## Cl:Si0.5Ge0.5(100)-(2×1) with both atoms of every dimer singly Cl-terminated, surface Si atom (bonded to Cl and Ge, and to F and Cl of the adsorbate; 0.1 Å above the adsorbate-free surface's top heavy atom) beside reacted ClF3 (split into Cl (on Si) and 3 × F (on Si)), adsorption density 0.82 nm⁻²
PBEsol ΔSCF on r²SCAN+rVV10 geometries results
remark: one random arrangement of the alloy; other products may be lower
Si 2p3/2 binding energy (referenced to the vacuum level of the adsorbate-free surface, calibrated to one measured line): 107.93 eV
Si 2p3/2 core-level shift with respect to the substrate line: 2.57 eV